r2SCAN gives GaAs (space group Pa-3) (on the lattice of InAs) a B0 of 20 GPa. Experimentally, unstrained GaAs (phase not stated) has a bulk modulus of 75.5 GPa (298 K, cubic, from single-crystal elastic constants).

PBEsol predicts that AsHZn₂ (space group P4/mmm) has a B0 of 85 GPa.

PBE gives Cs₂Rb₂S₃Se₃ (space group Cm) a B0 of 11 GPa.

MACE-MPA-0 (machine-learned potential) predicts that Al₂As₅Ga₄P (space group P3m1) has a B0 of 76 GPa.

PET-OMat-S (machine-learned potential) gives Al₃CoPt₄ (space group P3m1) a B0 of 170 GPa.

PBEsol gives AlGaPSb (space group I-4m2) a B0 of 66 GPa.

SevenNet-0 (machine-learned potential) predicts that Fe₇MnPt₈ (space group Cmmm) has a B0 of 156 GPa.

PBE predicts that LaNaO₆Sn₂ (space group P4/mmm) has a B0 of 145 GPa.

PBEsol gives zinc-blende GeSi (space group F-43m) a B0 of 82 GPa.

BLYP predicts that tetragonal O₃W (space group P4/nmm) has a B0 of 138 GPa. Experiment gives O3W (P21/c) a bulk modulus of 27 GPa.

PET-OMAD-S (machine-learned potential) gives CaLiAs (space group P-62m) a B0 of 46 GPa.

PBE predicts that B3 MgS has a B0 of 56 GPa. As measured, MgS (Fm-3m) has a bulk modulus of 78.9 GPa.

MACE-MPA-0 (machine-learned potential) predicts that AlC₂CdTi₄ (space group P-6m2) has a B0 of 124 GPa.

PBEsol predicts that Co₂Th (space group Fd-3m) has a B0 of 164 GPa.

MACE-MPA-0 (machine-learned potential) predicts that body-centered cubic V has a B0 of 185 GPa. Measurements on V (Im-3m) find a bulk modulus of 158 GPa.

PET-OMAD-S (machine-learned potential) predicts that NbWO4 (space group Cmmm) has a B0 of 264 GPa.